DFT results

hydroxylated monoclinic HfO2(-111) bearing 2.3 μ1-OH, 2.3 bridging OH and 2.3 H2O per nm², etch step *Hf + *OH + HF(g) + NH3(g) → *Hf-F + H2O(g) + NH3(g) (HF turning OH into H2O, with NH3 as the proton's relay), surface unit cell of 1.31 nm²
functional: HSE06-D3(BJ)//r²SCAN+rVV10
remark: not checked against measurements; a better way to the gas may need less; a higher saddle may lie on the way; the saddle covers only a later part of the step
largest cumulative energy rise from any state to a later one on the reaction and desorption pathway: 1.85 eV

subsurface H migration toward the (111) surface of Rh, H overlayer of areal density 10.6 nm⁻² (6 atoms per cell), most weakly held atom rising from its optimal site 2.15 to 4.3 Å beneath the surface to its optimal site no more than 2.15 Å beneath it, remainder left adsorbed
functional: r²SCAN+rVV10 on rescaled rev-vdW-DF2 geometries
remark: not checked against measurements; the slab may have a lower magnetic state
Ea (overall, without ZPE): 0.43 eV

Mo(110) with 0.9 F per nm² on its terrace, etch step *MoF3 + *F → MoF4(g) (the Mo is an adatom, and takes F from the terrace), 1.12 nm² cell
functional: r²SCAN+rVV10
remark: not checked against measurements; the open-shell product is less sure; the path was followed in a higher electronic state
largest cumulative energy rise from any state to a later one on the reaction and desorption pathway: 4.20 eV

outward diffusion of N at the Ru(0001) surface, the most weakly bound atom of an adsorbed layer of 5.2 N atoms/nm² (3 per cell), with the others left on the surface, from its most stable site up to 2.15 Å deep to that on the surface
functional: RPBE on rescaled rev-vdW-DF2 geometries
remark: not checked against measurements
Ea (overall, without ZPE): 0.91 eV

H-terminated Si(100)-(2×1) with one H per dimer atom, reaction Si-H* + Hf(NEt2)4 → Si-Hf(NEt2)3* + HNEt2 (ligand exchange on a hydrogen-ended surface), surface cell area 1.18 nm²
functional: rev-vdW-DF2//r²SCAN+rVV10
remark: not checked against measurements; a lower path may exist
max(Ej − Ei) over all states i and later states j of the reaction path, including the desorbed state: 0.73 eV

a-SiO2 with 4.1 OH/nm², etch step (*O)2SiF(OH) + HF(g) + NH3(g) → (*O)SiF2(OH) + *OH + NH3(g) (HF breaking the Si-O back bond, with NH3 as the proton's relay), initial bond lengths at one Si site: Si–F 1.59 Å, Si–O 1.59, 1.61, 1.63 Å, cell area 1.45 nm²
functional: HSE06-D3(BJ)//r²SCAN+rVV10
remark: r2SCAN+rVV10 missed its lab check on barriers; a better way to the gas may need less; one patch of a glass that a learned potential made; one site of one small amorphous model; the reference surface relaxed to a lower form; the surface is metastable, as it has a lower form
largest cumulative energy rise from any state to a later one on the reaction and desorption pathway: 1.19 eV

W(110) with 3.5×10¹⁴ cm⁻² F adsorbed on the terrace, etch step *WF + *F → WF2(g) (the W is an adatom, and takes F from the terrace), surface unit cell of 1.13 nm²
functional: r²SCAN+rVV10
remark: not checked against measurements; its electronic state is in doubt
largest cumulative energy rise from any state to a later one on the reaction and desorption pathway: 6.55 eV

carbon ingress at the (111) face of iridium, 1.7 C/nm², most stable surface site → most stable subsurface site within the top 2.15 Å
functional: BEEF-vdW on rescaled rev-vdW-DF2 geometries
Ea (overall, without ZPE): 1.66 eV